| Crystal | System | Method | Remark | Result |
|---|---|---|---|---|
| clean TiN(100) | tetrakis(tert-butoxo)hafnium adsorbed, 1.78 nm² of surface per supercell | r2SCAN+rVV10 | - | shift in the slab cell's dipole moment caused by adsorption (positive end towards vacuum counted as positive) 0.74 e Å; change in work function upon adsorption -0.78 eV; vibrational zero-point term in the adsorption energy 0.08 eV; harmonic ΔS of adsorption at 250 °C and 1 bar -335 J/(mol K) |
| Ru(0001)-(2×2)-O (0.25 ML, hcp sites) | reaction HfCp(NMe2)3 → Hf(NMe2)3* + C5H5* (HfCp(NMe2)3 = (cyclopentadienyl)tris(dimethylamido)hafnium), surface cell area 1.01 nm², p = 10 Pa | transition-state theory on optB88-vdW//r2SCAN+rVV10 | r2SCAN+rVV10 missed its lab check on sticking probabilities; crowded by its periodic images; from a constrained structure, not a true saddle; the adsorbed molecule has a nearly broken bond; the product can fall back, so it assumes a further step that takes 1 s; with estimated vibrations | lg(r_net / s⁻¹) per site, competing pathways excluded, T = 150 °C 4.1; lg(r_net / s⁻¹) per site, competing pathways excluded, T = 250 °C 4.1; lg(r_net / s⁻¹) per site, competing pathways excluded, T = 350 °C 1.7; lg(r_net / s⁻¹) per site, competing pathways excluded, T = 450 °C -1.1 |
| clean (110) surface of tungsten | H2 adsorbed on a full inhibitor layer of 1,3-dimethylimidazol-2-ylidene (bound by IMe → C5H7N2* + ½ H2; 3.4 per nm²), surface cell area 1.48 nm², p = 10 Pa | transition-state theory on optB88-vdW//r2SCAN+rVV10 | r2SCAN+rVV10 missed its lab check on layers' densities and losses | log10 of the equilibrium fractional coverage of the molecular (non-dissociated) precursor state at 250 °C, ignoring its reactions -7.2 |
| hydroxylated monoclinic ZrO2 (-111) surface with a bridging OH density of 4.5 nm⁻² | reaction [C2H5O]* + MoCl5 → Cl* + [C2H5O]MoCl4 at a full inhibitor layer of ethanol (bound by EtOH + OH* → C2H5O* + H2O; 4.5 per nm²), less one molecule per cell,, 1.33 nm² of surface per supercell | rev-vdW-DF2//r2SCAN+rVV10 | not checked against measurements | net reaction energy with reactants and products at infinite separation -0.75 eV |